{"formula": "beta-Si₃N₄", "case": "chromium dopant on a silicon site (CrSi), charge +1, spin 1/2, about Cs symmetry, nucleus: N with 2 Si at 1.76 Å and 1 Cr at 1.79 Å, 1.79 Å from the atom with the most spin", "xc": "HSE06 hybrid DFT", "p contribution to the site's PAW-sphere spin magnetisation [electrons]": 0.013}
{"formula": "monoclinic HfO₂", "case": "aluminum–nitrogen defect pair (AlHf–NO), charge +3, spin 1/2, on the O site with 3 Hf at a mean 2.08 Å, about C1 symmetry, nucleus: O with 1 N at 1.35 Å and 2 Hf at 2.16 to 2.29 Å, 1.35 Å from the atom with the most spin", "xc": "HSE06 hybrid DFT", "p contribution to the site's PAW-sphere spin magnetisation [electrons]": 0.077}
{"formula": "rutile (TiO₂)", "case": "magnesium dopant on a titanium site (MgTi), charge -1, spin 1/2, about Cs symmetry, nucleus: Ti with 6 O at 1.85 to 2.10 Å, 2.1 Å from the atom with the most spin", "xc": "HSE06 hybrid DFT", "remark": "this charge is never the stable one", "p contribution to the site's PAW-sphere spin magnetisation [electrons]": -0.003, "Nd↑ − Nd↓ in the atom's PAW sphere [electrons]": -0.021}
{"formula": "α-quartz SiO2", "sg": "P3221", "case": "Al on Si's site next to interstitial F, charge -1, spin 1/2, about C1 symmetry, nucleus: O with 1 Si at 1.70 Å and 1 Al at 1.83 Å, with the most spin", "xc": "HSE06 hybrid DFT", "p contribution to the site's PAW-sphere spin magnetisation [electrons]": 0.613}
{"formula": "wurtzite GaN", "sg": "P63mc", "case": "Al on Ga's site next to interstitial N, charge 0, spin 1/2, about C1 symmetry, nucleus: N with 1 N at 1.36 Å, 2 Ga at 1.89 to 1.95 Å and 1 Al at 2.15 Å, part of the defect, 1.36 Å from the atom with the most spin", "xc": "HSE06 hybrid DFT", "p contribution to the site's PAW-sphere spin magnetisation [electrons]": 0.175}
{"formula": "α-Al₂O₃", "sg": "R3̄c, No. 167", "case": "gallium dopant on an aluminum site (GaAl), charge -1, spin 1/2, about C3 symmetry, nucleus: O with 3 Al at 1.80 to 1.91 Å and 1 Ga at 2.00 Å, 2.0 Å from the atom with the most spin, mean of 3 alike", "xc": "HSE06 hybrid DFT", "remark": "this charge is never the stable one", "p contribution to the site's PAW-sphere spin magnetisation [electrons]": 0.074}
{"formula": "wurtzite AlN", "case": "interstitial nitrogen (Nᵢ), charge -2, spin 1/2, about Cs symmetry, nucleus: N with 4 Al at 1.88 to 1.91 Å, 5.12 Å from the atom with the most spin", "xc": "HSE06 hybrid DFT", "remark": "this charge is never the stable one", "p contribution to the site's PAW-sphere spin magnetisation [electrons]": 0.010}
{"formula": "HfZrO4", "sg": "Pc", "case": "Sb on Hf's site, polar orthorhombic phase, Hf and Zr in alternate (001) planes, charge -2, spin 1/2, about C1 symmetry, nucleus: O with 2 Zr at 2.04 to 2.18 Å and 1 Sb at 2.09 Å, 4.76 Å from the atom with the most spin", "xc": "HSE06 hybrid DFT", "remark": "this charge is never the stable one; a lower, rearranged state exists", "p contribution to the site's PAW-sphere spin magnetisation [electrons]": 0.006}
{"formula": "zircon-type HfSiO₄", "case": "nitrogen dopant on an oxygen site (NO), charge +2, spin 1/2, about C1 symmetry, nucleus: N with 1 O at 1.41 Å, 1 Si at 1.84 Å and 1 Hf at 2.19 Å, part of the defect and with the most spin", "xc": "HSE06 hybrid DFT", "remark": "a lower, rearranged state exists", "p contribution to the site's PAW-sphere spin magnetisation [electrons]": 0.550}
{"formula": "InGaZnO₄", "sg": "P2/m, No. 10", "case": "tungsten–vacancy defect pair (WIn–VIn), Ga and Zn ordered in rows, charge +2, spin 1, on the In site with 6 O at a mean 2.19 Å and the In site with 6 O at a mean 2.19 Å, about C2 symmetry, nucleus: O with 1 Zn at 2.04 Å and 2 In at 2.20 to 2.22 Å, with the most spin, mean of 2 alike", "xc": "HSE06 hybrid DFT", "p contribution to the site's PAW-sphere spin magnetisation [electrons]": 0.713}
{"formula": "sinoite (Si₂N₂O)", "case": "copper dopant on a silicon site (CuSi), charge -2, spin 1/2, about C1 symmetry, nucleus: O with 1 Si at 1.57 Å and 1 Cu at 1.85 Å, 1.85 Å from the atom with the most spin", "xc": "HSE06 hybrid DFT", "p contribution to the site's PAW-sphere spin magnetisation [electrons]": 0.042}
{"formula": "monoclinic ZrO₂", "case": "interstitial oxygen (Oᵢ), charge -1, spin 1/2, about C1 symmetry, nucleus: O with 2 O at 2.04 to 2.32 Å and 3 Zr at 2.11 to 2.36 Å, part of the defect and with the most spin", "xc": "HSE06 hybrid DFT", "remark": "this charge is never the stable one", "p contribution to the site's PAW-sphere spin magnetisation [electrons]": 0.516}
{"formula": "beta-Ga₂O₃", "sg": "C2/m, No. 12", "case": "nitrogen–hydrogen defect pair (N_O–Hᵢ), charge +1, spin 1/2, on the O site with 3 Ga at a mean 1.87 Å, about C1 symmetry, nucleus: O with 3 Ga at 1.84 to 1.96 Å, 2.68 Å from the atom with the most spin", "xc": "HSE06 hybrid DFT", "remark": "this charge is never the stable one", "p contribution to the site's PAW-sphere spin magnetisation [electrons]": 0.044}